Computed values

## Si_ad on Si-terminated C40-NbSi2(10-10), lowest-energy surface reconstruction found within the (1×1) cell
PBEsol + transition-state theory with r2SCAN vibrations results
remark: the same calculation in r2SCAN missed its lab check on pure metals' adatoms
lg D_defect (D in cm²/s, 300 °C, ⊥ [010]): -11.5